{"formula": "gas-phase proton-transfer reaction ScCl3 + PH3 → Sc(PH2)Cl2 + HCl", "xc": "collision-limit rate theory on ωB97M-V//ωB97X-D3(BJ)", "remark": "this method missed its lab check on rates; no saddle was found, and the real rate may be far lower", "upper limit to log10 of the reaction efficiency k/k_coll at 100 °C (high-pressure limit)": -20.9, "upper limit to log10 of the reaction efficiency k/k_coll at 200 °C (high-pressure limit)": -16.2, "upper limit to log10 of the reaction efficiency k/k_coll at 300 °C (high-pressure limit)": -13.2, "upper limit to log10 of the reaction efficiency k/k_coll at 400 °C (high-pressure limit)": -11.1}
{"formula": "the gas-phase ligand exchange AlF3 + GeH4 → AlHF2 + GeH3F", "xc": "collision-limit rate theory on ωB97M-V//ωB97X-D3(BJ)", "remark": "not checked against measurements; no saddle was found, and the real rate may be far lower", "upper limit to log10 of the reaction efficiency k/k_coll at 100 °C (high-pressure limit)": -14.1, "upper limit to log10 of the reaction efficiency k/k_coll at 200 °C (high-pressure limit)": -10.8, "upper limit to log10 of the reaction efficiency k/k_coll at 300 °C (high-pressure limit)": -8.8, "upper limit to log10 of the reaction efficiency k/k_coll at 400 °C (high-pressure limit)": -7.3}
{"formula": "gas-phase ligand exchange ScCp2Cl + Zn(C2H5)2 → Sc(C2H5)Cp2 + Zn(C2H5)Cl", "xc": "collision-limit rate theory on ωB97M-V//ωB97X-D3(BJ)", "remark": "not checked against measurements; no saddle was found, and the real rate may be far lower", "upper limit to log10 of the reaction efficiency k/k_coll at 100 °C (high-pressure limit)": -9.1, "upper limit to log10 of the reaction efficiency k/k_coll at 200 °C (high-pressure limit)": -7.4, "upper limit to log10 of the reaction efficiency k/k_coll at 300 °C (high-pressure limit)": -6.2, "upper limit to log10 of the reaction efficiency k/k_coll at 400 °C (high-pressure limit)": -5.4}
{"formula": "the gas-phase ligand exchange ScHCl2 + AlH3 → ScH2Cl + AlH2Cl", "xc": "collision-limit rate theory on ωB97M-V//ωB97X-D3(BJ)", "remark": "not checked against measurements; no saddle was found, and the real rate may be far lower; the pair may be trapped as a complex", "upper limit to log10 of the reaction efficiency k/k_coll at 100 °C (high-pressure limit)": -7.8, "upper limit to log10 of the reaction efficiency k/k_coll at 200 °C (high-pressure limit)": -6.0, "upper limit to log10 of the reaction efficiency k/k_coll at 300 °C (high-pressure limit)": -4.9, "upper limit to log10 of the reaction efficiency k/k_coll at 400 °C (high-pressure limit)": -4.0}